{"formula": "Au", "sg": "Fm-3m", "case": "solute Cu atoms", "xc": "optB86b-vdW on r²SCAN geometries", "remark": "the same calculation in r2SCAN missed its lab check on differences between solutes", "equilibrium activation enthalpy of vacancy-assisted diffusion, with its most stable site as the zero of energy [eV]": 1.16}
{"formula": "W", "sg": "Pm-3n", "case": "solute Cr atoms", "xc": "optB86b-vdW on r²SCAN geometries", "remark": "the same calculation in r2SCAN missed its lab check on differences between solutes", "equilibrium activation enthalpy of vacancy-assisted diffusion, with its most stable site as the zero of energy [eV]": 6.24}
{"formula": "Mo", "sg": "Im-3m", "case": "solute Sc atoms", "xc": "r²SCAN", "remark": "this method missed its lab check on differences between solutes", "equilibrium activation enthalpy of vacancy-assisted diffusion, with its most stable site as the zero of energy [eV]": 4.42}
{"formula": "Re", "sg": "P63/mmc", "case": "solute Cd atoms", "xc": "optB86b-vdW on r²SCAN geometries", "remark": "the same calculation in r2SCAN missed its lab check on differences between solutes", "equilibrium activation enthalpy of vacancy-assisted diffusion, with its most stable site as the zero of energy [eV]": 4.77}